compound, space group, method, result
hexagonal BaCuP, "P6₃/mmc, #194", DFT (r2SCAN), "transport spin polarization (negative if minority spins dominate) 0.00 %; ħω_p (minimum over directions) 1.00 eV; largest principal plasma frequency 1.60 eV; resistivity–mean free path product 103.5 10⁻¹⁶ Ω m²; resistivity × electron MFP, best axis 86.3 10⁻¹⁶ Ω m²; worst-axis ρλ product 171.9 10⁻¹⁶ Ω m²"
orthorhombic MgNiGa₄, "Cmcm, #63", DFT (r2SCAN), "transport spin polarization (negative if minority spins dominate) 0.00 %; ħω_p (minimum over directions) 4.72 eV; largest principal plasma frequency 6.87 eV; resistivity–mean free path product 12.4 10⁻¹⁶ Ω m²; resistivity × electron MFP, best axis 10.0 10⁻¹⁶ Ω m²; worst-axis ρλ product 17.9 10⁻¹⁶ Ω m²"
orthorhombic Sr₄TlSn₃, "Pmm2, #25", DFT (r2SCAN), "transport spin polarization (negative if minority spins dominate) 0.00 %; ħω_p (minimum over directions) 0.68 eV; largest principal plasma frequency 3.13 eV; resistivity–mean free path product 55.5 10⁻¹⁶ Ω m²; resistivity × electron MFP, best axis 27.8 10⁻¹⁶ Ω m²; worst-axis ρλ product 355.9 10⁻¹⁶ Ω m²"
Sc4Ni2C5, Pmm2, DFT (r2SCAN), "transport spin polarization (negative if minority spins dominate) 0.00 %; ħω_p (minimum over directions) 0.99 eV; largest principal plasma frequency 4.42 eV; resistivity–mean free path product 26.8 10⁻¹⁶ Ω m²; resistivity × electron MFP, best axis 11.4 10⁻¹⁶ Ω m²; worst-axis ρλ product 176.0 10⁻¹⁶ Ω m²"
NaCl-type hafnium carbide, -, DFT (r2SCAN), "transport spin polarization (negative if minority spins dominate) 0.00 %; ħω_p (minimum over directions) 3.74 eV; largest principal plasma frequency 3.74 eV; resistivity–mean free path product 27.8 10⁻¹⁶ Ω m²; resistivity × electron MFP, best axis 27.8 10⁻¹⁶ Ω m²; worst-axis ρλ product 27.8 10⁻¹⁶ Ω m²"
hexagonal MgVB₄, "P6/mmm, #191", DFT (r2SCAN), "transport spin polarization (negative if minority spins dominate) 0.00 %; ħω_p (minimum over directions) 3.07 eV; largest principal plasma frequency 4.05 eV; resistivity–mean free path product 21.6 10⁻¹⁶ Ω m²; resistivity × electron MFP, best axis 18.5 10⁻¹⁶ Ω m²; worst-axis ρλ product 32.7 10⁻¹⁶ Ω m²"
orthorhombic YPt₂Si, "Pnma, #62", DFT (r2SCAN), "transport spin polarization (negative if minority spins dominate) 0.00 %; ħω_p (minimum over directions) 2.29 eV; largest principal plasma frequency 3.07 eV; resistivity–mean free path product 24.8 10⁻¹⁶ Ω m²; resistivity × electron MFP, best axis 21.1 10⁻¹⁶ Ω m²; worst-axis ρλ product 36.4 10⁻¹⁶ Ω m²"
orthorhombic MgRh₂, "Pnma, #62", r²SCAN+rVV10, "transport spin polarization (negative if minority spins dominate) 0.00 %; rms Fermi velocity 2.36 10⁵ m/s; ħω_p (minimum over directions) 3.06 eV; resistivity–mean free path product 12.2 10⁻¹⁶ Ω m²; resistivity × electron MFP, best axis 10.0 10⁻¹⁶ Ω m²; worst-axis ρλ product 14.2 10⁻¹⁶ Ω m²"
orthorhombic Sc₅SbSe₄, "Immm, #71", DFT (r2SCAN), "transport spin polarization (negative if minority spins dominate) 0.00 %; ħω_p (minimum over directions) 3.96 eV; largest principal plasma frequency 5.16 eV; resistivity–mean free path product 13.6 10⁻¹⁶ Ω m²; resistivity × electron MFP, best axis 11.2 10⁻¹⁶ Ω m²; worst-axis ρλ product 17.4 10⁻¹⁶ Ω m²"
cubic Nb₄Re₂N, "Fd3̄m, #227", DFT (r2SCAN), "transport spin polarization (negative if minority spins dominate) 0.00 %; ħω_p (minimum over directions) 2.59 eV; largest principal plasma frequency 2.59 eV; resistivity–mean free path product 16.2 10⁻¹⁶ Ω m²; resistivity × electron MFP, best axis 16.2 10⁻¹⁶ Ω m²; worst-axis ρλ product 16.2 10⁻¹⁶ Ω m²"
rhombohedral Li₂Cu₃Ge, "R3̄m, #166", DFT (r2SCAN), "transport spin polarization (negative if minority spins dominate) 0.00 %; ħω_p (minimum over directions) 4.91 eV; largest principal plasma frequency 7.88 eV; resistivity–mean free path product 10.8 10⁻¹⁶ Ω m²; resistivity × electron MFP, best axis 6.8 10⁻¹⁶ Ω m²; worst-axis ρλ product 15.2 10⁻¹⁶ Ω m²"
cubic ScNi, "Pm3̄m, #221", DFT (r2SCAN), "transport spin polarization (negative if minority spins dominate) 0.00 %; ħω_p (minimum over directions) 6.58 eV; largest principal plasma frequency 6.58 eV; resistivity–mean free path product 7.2 10⁻¹⁶ Ω m²; resistivity × electron MFP, best axis 7.2 10⁻¹⁶ Ω m²; worst-axis ρλ product 7.2 10⁻¹⁶ Ω m²"